Simulation summary

Calculations on a Pca2_1 HfO2 (001) slab in vacuum (6 cation layers) (polar axis along c, 1×2 supercell (52 Å²) with 2 OH⁻ adsorbed on the positive surface and 2 H⁺ on the negative, 1 Si substituting for Hf in the negative surface's outermost cation layer) with r2SCAN+rVV10 (remark: not checked against measurements; includes a lasting rearrangement of the host) yield a solution energy (taking up α-cristobalite and giving off monoclinic HfO2) of -0.770 eV per Si.

With PBEsol on r2SCAN+rVV10 geometries, we obtain for a free-standing (100) film of 6 cation layers cut from polar orthorhombic (Pca21) ZrO2 (polar axis c, 1×2 cell, bare, doped with 1 Si for Zr per 51 Å² cell, dopants in the outermost cation layer) (remark: not checked against measurements) a solution energy (taking up α-cristobalite and giving off monoclinic ZrO2) of -0.251 eV per Si and a change on doping in the vacuum-level step (face near the dopants minus far face) of 0.79 eV.

With r2SCAN+rVV10, we obtain for a Pca2_1 Hf0.5Zr0.5O2 (100) slab in vacuum (6 cation layers) (polar axis c, Hf and Zr in alternate planes, 1×2 cell, bare, doped with 1 Si for Hf per 51 Å² cell, dopants in the outermost cation layer at the face with the lower vacuum level before doping) (remark: not checked against measurements; the doped film is only metastable) a solution energy (taking up α-cristobalite and giving off monoclinic HfO2) of -0.189 eV per Si and a change on doping in the vacuum-level step (face with the higher vacuum level before doping minus face with the lower vacuum level before doping) of 0.06 eV.